Formula  Case  Theory  Remark  Result
α-cristobalite SiO₂(101) with 4.9 Q³ silanols/nm²  C atom (in C4H11N2Sb; bonded to 3 H and N; C-N 1.47 Å; one of 2 alike) of the adsorbed product of the step O-Sb(NMe2)2* + H → O-Sb(NMe2)(NMeCH2)* + H2 (earlier: Sb(NMe2)3 binds at O-H and loses NMe2 as HNMe2), surface coverage 0.61 nm⁻²  r2SCAN ΔSCF on r2SCAN+rVV10 geometries  not checked against measurements; the product may have lower forms  initial-state part of the C 1s shift (relative to C bonded to 3 H and N in gaseous Sb(NMe2)3) 0.92 eV
pristine Co(0001)  C atom (bonded to 2 H, N and C) of intact adsorbed BuNH2, surface coverage 1.19 nm⁻²  r2SCAN ΔSCF on r2SCAN+rVV10 geometries  not checked against measurements  initial-state part of the C 1s shift (relative to C bonded to 2 H, N and C in gaseous BuNH2, after adding the adsorbate-free surface's work function) 1.81 eV